Computed values

* N at the Σ5 (310)[001] symmetric tilt grain boundary in fcc Au, one solute atom per 0.54 nm²: r²SCAN (remark: this method missed its lab check) ΔE_seg for the lowest-energy segregation site, bulk Au interstitial reference (negative = attractive) -0.71 eV